MACE-MPA-0+D3(BJ) (machine-learned potential) gives ScInAl2O6 (Cm) a transverse speed of sound in a polycrystal of 4.066 km/s and an elastic Debye temperature of 596.4 K.
LDA gives B11 TiAg(1 0 0) surface (8.6 Å thick film) (remark: doubtful: it includes the strain energy of another functional's geometry) a surface energy of 2.03 J/m².
r2SCAN predicts that HfMoN$_{2}$(11-20) surface (P-6m2) (8.8 Å thick film) has a theoretical band gap of 0.00 eV.
PBE predicts that MgCd$_{2}$Zn$_{2}$O$_{5}$ (R3m) has a lattice constant a of 3.387 Å and a lattice constant c of 42.53 Å.